First-principles data

1. amorphous In-Zn oxide (In:Zn = 5:1), O atom (bonded to 3 In at 2.04 to 2.14 Å), defect-free, quenched sample 1: LAK on r²SCAN geometries (remark: such values missed their lab check; a learned potential made the glass) ¹⁷O NMR quadrupolar coupling parameter C_Q 4.30 MHz
2. non-crystalline InGaZnO4, O atom (bonded to 3 In and 1 Zn; 2.54 Å from the defect) at an O vacancy holding two H (charge +2; as one H on metal and a hydroxyl; the missing O was bonded to 2 In, 1 Ga and 1 Zn; nearest metals Ga at 2.0 Å, In at 2.2 Å, Zn at 2.5 Å, In at 2.5 Å and Zn at 3.2 Å): r²SCAN (remark: such values missed their lab check; a learned potential made the glass) ¹⁷O NMR quadrupolar coupling parameter C_Q -1.96 MHz, ηQ 0.58